{"formula": "TaMgYSrO6", "sg": "P21, no. 4", "xc": "DFT (r2SCAN)", "shear modulus μ [GPa]": 85, "E [GPa]": 215}
{"formula": "WV6Se10S4", "sg": "R3, no. 146", "xc": "r2SCAN+rVV10", "shear modulus μ [GPa]": 28, "E [GPa]": 69}
{"formula": "Al6MgSiP8", "sg": "Pm, no. 6", "xc": "DFT (r2SCAN)", "shear modulus μ [GPa]": 46, "E [GPa]": 118}
{"formula": "MnCo3Ag3O8", "sg": "P2/m, no. 10", "xc": "r2SCAN+U+rVV10", "shear modulus μ [GPa]": 51, "E [GPa]": 135}
{"formula": "Rb2CuNbTe4", "sg": "Fddd", "xc": "r2SCAN+rVV10", "shear modulus μ [GPa]": 7, "E [GPa]": 18}
{"formula": "NbZr4Si4", "sg": "Pnma, no. 62", "xc": "DFT (r2SCAN)", "shear modulus μ [GPa]": 92, "E [GPa]": 230}
{"formula": "Ba7Ag8C32", "sg": "Pmmm", "xc": "r2SCAN+rVV10", "shear modulus μ [GPa]": 53, "E [GPa]": 131}
{"formula": "ThGaBaN3", "sg": "C2/c, no. 15", "xc": "r2SCAN+rVV10", "shear modulus μ [GPa]": 58, "E [GPa]": 149}
{"formula": "YBiAl2O6", "sg": "Pmc21", "xc": "DFT (r2SCAN)", "shear modulus μ [GPa]": 114, "E [GPa]": 287}
{"formula": "W3TaB4", "sg": "Pm, no. 6", "xc": "DFT-PBEsol", "shear modulus μ [GPa]": 175, "E [GPa]": 449}
{"formula": "Cd3S2Cl2", "sg": "R-3m", "xc": "r2SCAN+rVV10", "shear modulus μ [GPa]": 20, "E [GPa]": 51}
{"formula": "GaAuF8", "sg": "P-1, no. 2", "xc": "r2SCAN+rVV10", "shear modulus μ [GPa]": 18, "E [GPa]": 43}
{"formula": "Zr4HfN6", "sg": "C2/m, no. 12", "xc": "DFT (r2SCAN)", "shear modulus μ [GPa]": 150, "E [GPa]": 368}
{"formula": "Ga15MnAs15Te", "sg": "R3m, no. 160", "xc": "DFT (r2SCAN)", "shear modulus μ [GPa]": 43, "E [GPa]": 106}
{"formula": "MgZnS2", "sg": "P-4m2", "xc": "DFT (r2SCAN)", "shear modulus μ [GPa]": 27, "E [GPa]": 70}
{"formula": "K2Ba3Bi3", "sg": "P63/mcm", "xc": "r2SCAN+rVV10", "shear modulus μ [GPa]": 8, "E [GPa]": 21}
{"formula": "Sr2Ca2Be3SO4F12", "sg": "P-4, no. 81", "xc": "r2SCAN+rVV10", "shear modulus μ [GPa]": 39, "E [GPa]": 103}
{"formula": "GaBeSiN3", "sg": "C222, no. 21", "xc": "DFT (r2SCAN)", "shear modulus μ [GPa]": 154, "E [GPa]": 376}
{"formula": "CuYO2", "sg": "I4/mmm, no. 139", "xc": "r2SCAN+U", "shear modulus μ [GPa]": 33, "E [GPa]": 88}
{"formula": "InPb2Te2Br", "sg": "P21/m, no. 11", "xc": "r2SCAN+rVV10", "shear modulus μ [GPa]": 19, "E [GPa]": 47}
{"formula": "PrAsS", "sg": "Pnma, no. 62", "xc": "r2SCAN+rVV10", "shear modulus μ [GPa]": 49, "E [GPa]": 122}
{"formula": "Al4NiBeO8", "sg": "P63mc, no. 186", "xc": "r2SCAN+U", "shear modulus μ [GPa]": 133, "E [GPa]": 333}
{"formula": "Cu2Si2O5", "sg": "P21/c", "xc": "r2SCAN+U+rVV10", "shear modulus μ [GPa]": 27, "E [GPa]": 62}
{"formula": "K2BeSiH6", "sg": "P3m1", "xc": "DFT (r2SCAN)", "shear modulus μ [GPa]": 7, "E [GPa]": 17}
{"formula": "Zn8TlTe6Se3", "sg": "P1, no. 1", "xc": "r2SCAN+rVV10", "shear modulus μ [GPa]": 22, "E [GPa]": 57}
{"formula": "Hg2Ir2O7", "sg": "Fd-3m", "xc": "DFT (r2SCAN)", "shear modulus μ [GPa]": 84, "E [GPa]": 220}
{"formula": "AlSi2Te", "sg": "P-3m1, no. 164", "xc": "r2SCAN+D4", "shear modulus μ [GPa]": 25, "E [GPa]": 62}
{"formula": "CoNi", "sg": "R-3m", "experiment": "CoNi (fcc, Fm-3m): shear modulus = 69.6 GPa, Young's modulus = 183.4 GPa (tensile test)", "xc": "DFT (r2SCAN)", "shear modulus μ [GPa]": 91, "E [GPa]": 240}
{"formula": "SrMgRuSi2", "sg": "P4/nmm", "xc": "DFT-PBEsol", "shear modulus μ [GPa]": 59, "E [GPa]": 145}
{"formula": "TiNi2Sb", "sg": "Fm-3m, no. 225", "xc": "DFT (r2SCAN)", "shear modulus μ [GPa]": 38, "E [GPa]": 107}
{"formula": "SnZnNi", "sg": "F-43m, no. 216", "xc": "DFT (r2SCAN)", "shear modulus μ [GPa]": 39, "E [GPa]": 105}
{"formula": "Al16Pd7Sc6", "sg": "Fm-3m, no. 225", "xc": "DFT (r2SCAN)", "shear modulus μ [GPa]": 68, "E [GPa]": 171}